r²SCAN molecular dynamics predicts that the recoil ejection of O from the surface of clean Cu(111) + 9.1 O/nm² (one trajectory with 7.426 eV imparted along the outward normal to O lying 1.45 Å below the uppermost atom and held to the surface by 4 O-Cu bonds, 0.66 nm² surface cell at 0 K) has a kinetic energy of O along the surface normal at t = 57.93 fs of 1.21 eV, a kinetic energy of O along the surface normal at t = 70.76 fs of 0.98 eV and a kinetic energy of O along the surface normal at t = 86.72 fs of 0.87 eV.